[HSE06] trigonal Ga2NiPd3La2 (P3m1, No. 156), neutral interstitial Pd, 32-atom simulation cell (remark: doubtful: a label or description may not fit the structure that was computed): density of states within about 0.4 eV of the Fermi energy = 0.470 states/eV per atom
[HSE06] SnFr2I4, (100) film, thickness: approx. 12 Å, indexing: ordered cell: valence band maximum below the vacuum level = 4.92 eV
[HSE06+D3] orthorhombic MoSSe (Pnnm, No. 58), sheet, 2-layer-thick film: average nearest-neighbor distance ⟨d_NN⟩ = 2.421 Å, distance between the outermost atomic planes = 9.877 Å, mean interlayer distance = 6.474 Å
[PET-OMAD-S (machine-learned potential)] monoclinic ZnSr2NAs(100) slab (P2_1/m, No. 11), 13.0-Å-thick slab: E_surf = 0.56 J/m^2
[MACE-MPA-0 (machine-learned potential)] rhombohedral CrAgTe2 (R-3m, No. 166) (remark: without LO-TO splitting): ω_max(Γ) = 230 1/cm
[OFR2] rhombohedral CuCo3Mg2O8 (R3m, No. 160): maximum atom-resolved spin moment = 0.464 Bohr magnetons
[r²SCAN] D022 Pt3V, Cu atom occupying a Pt lattice site (site 2 of 2), 1 in every 24 substituted: unit-cell edge length a = 3.849 Å, c-axis lattice parameter = 7.903 Å, mean dopant–neighbour distance over the 12 closest atoms = 2.725 Å, volumetric strain based on volume per atom = -0.604 %
[MACE-MPA-0 (machine-learned potential)] monoclinic AgNa2I3 (C2/m, No. 12): mean atomic volume = 32.9 Å^3/atom
[PBEsol] orthorhombic GaAl2Ni3Gd3 (Amm2, No. 38): average nearest-neighbor distance around Ga (CN = 12) = 2.900 Å
[vdW-DF3-opt2] orthorhombic CuPtCoTi (Pmmm, No. 47): density of states within about 0.4 eV of the Fermi energy = 0.433 states/eV per atom
[HSE06] rhombohedral MoGeO2(11-20) slab (R-3m, No. 166), 4.2-Å-thick slab: E_vac − E_F = 3.90 eV
[r²SCAN] Ag3Y2Ba, (110) film, thickness: approx. 8 Å, indexing: ordered cell: E_vac − E_F = 2.79 eV
[HSE06] monoclinic PtTa5(100) slab (C2/m, No. 12), 19.3-Å-thick slab (remark: doubtful: it includes the strain energy of another functional's geometry): E_surf = 3.72 J/m^2
[optB88-vdW] ε-InAu3 (remark: doubtful: it includes the strain energy of another functional's geometry): formation energy from the elements = -0.10 eV per atom
[PBEsol] tetragonal ZnCo3(110) slab (P4/mmm, No. 123), 5.3-Å-thick slab: magnetic moment = 1.26 Bohr magnetons per atom
[rSCAN] cubic CaSrSi(110) slab (F-43m, No. 216), 12.9-Å-thick slab (remark: doubtful: it includes the strain energy of another functional's geometry): E_surf = 0.68 J/m^2
[WC] monoclinic CrPO5 (Cc, No. 9), vanadium atom occupying a Cr lattice site, 1 in every 4 substituted (remark: doubtful: it includes the strain energy of another functional's geometry): substitution energy = -2.25 eV
[r2SCAN+rVV10] orthorhombic NiRu6Ta5 (Immm, No. 71), neutral Ru-site vacancy (next to 1 Ni, 5 Ru and 7 Ta), 24-atom supercell, referenced to the pure elements: formation enthalpy = 2.02 eV
[PBEsol] TiTaC2 (I41/amd), O substituting for C, 1 in 16: substitution energy = -3.17 eV
[r²SCAN] monoclinic Sn2Au8SiGeSb4 (C2/m, No. 12): bulk modulus = 92 GPa
[HSE12s] rhombohedral CuNiCo2(11-20) slab (R3m, No. 160), 7.4-Å-thick slab (remark: doubtful: it includes the strain energy of another functional's geometry): E_surf = 0.89 J/m^2
[HSE06] orthorhombic SnAg2Ca(100) slab (Pmmn, No. 59), 12.2-Å-thick slab: density of states within about 0.2 eV of the Fermi energy = 0.167 states/eV per atom
[mBEEF] ZrV4W (F-43m), neutral V-on-Zr antisite, 24-atom cell: density of states within about 0.4 eV of the Fermi energy = 1.188 states/eV per atom
[PET-OMAD-S (machine-learned potential)] rhombohedral Zr2Al4C5 (R-3m, No. 166), Bi atom occupying a Zr lattice site, 1 in every 6 substituted: substitution energy = 6.64 eV